Calculated properties

Task: estimate the HSE result for V_O defect in a stack of m-ZrO2(010) sandwiched between TiN(001) electrodes, with added O at an areal density of 5.5 nm⁻² (9.4 Å from the electrode's outer plane at interface 2, in the monoclinic ZrO2, at a site bonded to 3 Zr, 9.2×10¹³ per cm²) (remark: one site in one model; another charge is nearly as low).
Answer: charge state at the electrode's Fermi level 2 e, number of Bader electrons that the electrode gains from the defect 0.78 and shortest distance across the vacancy, Zr-Zr 3.66 Å

Q: What does HSE give for a V_O defect in a TiN(111)–orthorhombic Hf0.5Zr0.5O2–TiN(111) capacitor with 5.6×10¹⁴ cm⁻² of excess oxygen (8.9 Å from the electrode's outer plane at interface 1, in the orthorhombic Hf0.5Zr0.5O2, at a site bonded to 2 Hf + 2 Zr, 6.3×10¹³ per cm²) (remark: one site in one model; includes a false magnetism of the electrode)?
A: The charge state at the electrode's Fermi level is 0.00 e, the number of Bader electrons that the electrode gains from the defect is 0.00 and the shortest distance across the vacancy, Zr-Hf is 3.37 Å.

Q: What does HSE give for interstitial O in the stack Mo(110)/amorphous SiO2/Mo(110), with 1.8 additional O/nm² (7.3 Å from the electrode's outer plane at interface 1, in the amorphous SiO2, 8.9×10¹³ per cm²) (remark: one site in one model; includes another atom's leaving its site; only metastable here)?
A: The charge state at the electrode's Fermi level is -1 e, the number of Bader electrons that the electrode gains from the defect is -0.38, the length of the O atom's shortest bond, to Si is 1.65 Å and the Bader charge of the O atom is -0.88 e.

Task: estimate the HSE result for interstitial O in a stack of orthorhombic Hf0.5Zr0.5O2 between W(001) electrodes with 6.0 more O per nm² (7.1 Å from the electrode's outer plane at interface 1, in the orthorhombic Hf0.5Zr0.5O2, 7.5×10¹³ per cm²) (remark: one site in one model; the defect moves or rebonds away from this site).
Answer: charge state at the electrode's Fermi level -2 e, number of Bader electrons that the electrode gains from the defect -1.06, length of the O atom's shortest bond, to Zr 2.03 Å and Bader charge of the O atom -1.37 e

Q: What does LAK give for Al in place of Si in the a-SiO2 stack between Ru(0001) electrodes, with an added 1.1 O/nm² (10.3 Å from the electrode's outer plane at interface 1, in the amorphous SiO2, at a site bonded to 4 O, 10.5×10¹³ per cm²) (remark: one site in one model)?
A: The charge state at the electrode's Fermi level is -1 e, the number of Bader electrons that the electrode gains from the defect is -0.54 and the Bader charge of the Al atom is 2.60 e.

Q: What does LAK give for a V_O defect in the TaN(001)–a-HfO2–TaN(001) sandwich (7.7 Å from the electrode's outer plane at interface 1, in the amorphous HfO2, at a site bonded to 4 Hf, 8.0×10¹³ per cm²) (remark: one site in one model; only metastable here)?
A: The charge state at the electrode's Fermi level is 0.00 e and the number of Bader electrons that the electrode gains from the defect is 0.00.

Q: What does r²SCAN give for oxygen vacancy in TiN(001)/a-Al2O3/TiN(001) stack with oxygen content raised by 5.2 atoms per nm² (7.6 Å from the electrode's outer plane at interface 1, in the amorphous Al2O3, at a site bonded to 3 Al, 8.6×10¹³ per cm²) (remark: one site in one model; includes another atom's leaving its site)?
A: The charge state at the electrode's Fermi level is 2 e, the number of Bader electrons that the electrode gains from the defect is 0.79 and the shortest distance across the vacancy, Al-Al is 5.32 Å.

Task: estimate the r²SCAN result for an O vacancy in a stack of amorphous Al2O3 between Mo(110) electrodes (7.3 Å from the electrode's outer plane at interface 2, in the amorphous Al2O3, at a site bonded to 3 Al, 8.9×10¹³ per cm²) (remark: one site in one model).
Answer: charge state at the electrode's Fermi level 0.00 e, number of Bader electrons that the electrode gains from the defect -0.01 and shortest distance across the vacancy, Al-Al 2.62 Å

Q: What does LAK give for a V_O defect in the TaN(001)–a-Al2O3–TaN(001) sandwich (5.2 Å from the electrode's outer plane at interface 1, in the amorphous Al2O3, at a site bonded to 3 Al, 8.0×10¹³ per cm²) (remark: one site in one model)?
A: The charge state at the electrode's Fermi level is 0.00 e and the number of Bader electrons that the electrode gains from the defect is 0.04.

Task: estimate the HSE result for interstitial H in a stack of monoclinic HfO2(001) between Ti3AlC(001) electrodes (8.5 Å from the electrode's outer plane at interface 1, in the monoclinic HfO2, 7.5×10¹³ per cm²) (remark: one site in one model; run without spin).
Answer: charge state at the electrode's Fermi level -1 e, number of Bader electrons that the electrode gains from the defect -0.16, length of the H atom's shortest bond, to Hf 1.95 Å and Bader charge of the H atom -0.53 e

Task: estimate the r²SCAN result for interstitial H in a stack of monoclinic HfO2(010) between TiN(001) electrodes (10.4 Å from the electrode's outer plane at interface 2, in the monoclinic HfO2, 9.4×10¹³ per cm²) (remark: one site in one model).
Answer: charge state at the electrode's Fermi level -1 e, number of Bader electrons that the electrode gains from the defect -0.44, Bader charge of the H atom -0.53 e and length of the H atom's shortest bond, to Hf 1.98 Å

Q: What does HSE give for oxygen vacancy in TiN(001)/a-SiO2/TiN(001) stack with oxygen content raised by 1.7 atoms per nm² (5.8 Å from the electrode's outer plane at interface 1, in the amorphous SiO2, at a site bonded to 2 Si, 8.6×10¹³ per cm²) (remark: one site in one model)?
A: The charge state at the electrode's Fermi level is 0.00 e, the number of Bader electrons that the electrode gains from the defect is 0.01 and the shortest distance across the vacancy, Si-Si is 2.42 Å.